First-principles data

[BLYP] CdMg4S5 (R3m): hole eff. mass (directional harmonic avg.) = 0.669 m_0
[DFT (r2SCAN)] RuNiAl4 (R-3m): heat of formation = -0.40 eV atom⁻¹
[DFT (LDA)] ordered ZnS0.25Se0.75 (Pmm2) (remark: doubtful: it includes the strain energy of another functional's geometry): heat of formation = -0.35 eV atom⁻¹
[GFN1-xTB (tight binding)] CoNiSi4 (I41/amd), +1.6% uniaxial strain along [110]: E(ε) − E(0) = 0.874 meV atom⁻¹, uniaxial tensile stress (negative in compression) = 1.424 GPa